## Zn₄SiGe₃N₈ (P1)
hybrid DFT (HSE06) results
remark: doubtful: it includes the strain energy of another functional's geometry
mixing enthalpy with respect to Pna21 ZnSiN₂ and Pna21 ZnGeN₂: 3.694 meV atom⁻¹